| compound | symmetry | system | functional | result |
|---|---|---|---|---|
| AgSbO2 | R-3m | - | HSE06 | density of states within about 0.2 eV of the Fermi energy 0.207 states/eV per atom; Fermi-surface average of vF 3.503 10⁵ m/s; elastic stiffness constant C11 75.24 GPa; elastic stiffness constant C12 55.65 GPa; elastic stiffness constant C13 56.79 GPa; elastic stiffness constant C33 217.2 GPa |
| PdCoO2 delafossite | - | +2% uniaxial deformation along [0001] | PBEsol | density of states within about 0.2 eV of the Fermi energy 0.197 states/eV per atom; Fermi-surface average of vF 4.460 10⁵ m/s; strain energy 5.602 meV/atom; uniaxial normal stress (compression negative) 9.119 GPa |
| NaCu2AsSe4 | P-42m, #111 | - | r²SCAN | density of states within about 0.2 eV of the Fermi energy 0.395 states/eV per atom |
| V2MoSi2 | P4/mbm, #127 | - | PBEsol | density of states within about 0.2 eV of the Fermi energy 0.881 states/eV per atom; G_VRH 118.3 GPa; Hill-averaged Young's modulus 299.5 GPa; elastic stiffness constant C11 388.0 GPa; elastic stiffness constant C12 164.7 GPa; elastic stiffness constant C13 141.8 GPa |
| Ba2MgZnN | P4/mmm, #123 | - | HSE06 | density of states within about 0.2 eV of the Fermi energy 0.569 states/eV per atom |
| Y2C electride | R-3m, #166 | ε_biax = +1.5% in the (10-10) plane | r²SCAN | density of states within about 0.2 eV of the Fermi energy 0.767 states/eV per atom; Fermi-surface average of vF 2.302 10⁵ m/s; strain energy 4.289 meV/atom; average in-plane normal stress (+ tensile, − compressive) 1.958 GPa |
| Ti3NbC2N2 | R3m, #160 | -4.5% uniaxial deformation along [11-20] | HSE06 | density of states within about 0.2 eV of the Fermi energy 0.277 states/eV per atom; strain energy 33.43 meV/atom; uniaxial normal stress (compression negative) -24.15 GPa |
| Mg4ZrAg5 | P4/mmm, #123 | - | TM | density of states within about 0.2 eV of the Fermi energy 0.476 states/eV per atom |